PBE run on beta-sodium aluminate finished: volume = 12.8 A^3/atom
PBEsol run on Mo2WNb2 (space group R-3m), (0001)-oriented surface, 9.2 Å thin film finished: surface formation energy = 3.51 J/m2
SevenNet-0 (machine-learned potential) run on SnNiNb4 (space group P4/mcc) finished: volume = 17.8 A^3/atom
r2SCAN run on α-Sn (space group Fd-3m) finished: lattice parameter a = 6.565 Å; vs observed: a = 6.491 Å (α, diamond, 298 K)
r²SCAN+rVV10 run on SnPb2SeTe2 (space group P-3m1), (10-10)-oriented surface, 7.8 Å thin film finished: ionisation energy = 4.96 eV
PBEsol run on ordered In0.6Al0.4As (space group Imm2) finished: electron band mass = 0.03 m₀
PW91 run on Bi3Fe3S8 (space group R-3m) finished: average DOS within approximately ±0.4 eV of the Fermi level = 0.703 states/eV per atom, spin polarization around the Fermi energy = -56.13 %, largest single-site spin moment (m_max) = 3.395 μ_B
PBE run on TiSi (titanium monosilicide) (space group Cmmm), (010)-oriented surface, 10.5 Å thin film finished: average DOS within approximately ±0.2 eV of the Fermi level = 0.704 states/eV per atom